Simulation summary

A surface Hf atom (bonded to 6 O, and to Cl of the adsorbate; 1.3 Å below the adsorbate-free surface's top heavy atom; one of 3 alike) beside reacted SiMe2Cl2 (split into C2H6ClSi (on Hf and O) and Cl (on Hf)) on bare monoclinic HfO2(-111) (coverage 0.76 per nm²) was studied in PBEsol ΔSCF on r2SCAN+rVV10 geometries (remark: its lab check passed, but had no case like this; other products may be lower; less sure for a transition metal in a compound), where its core-level Hf 4f7/2 binding-energy shift (relative to the substrate's own line) equals 0.13 eV.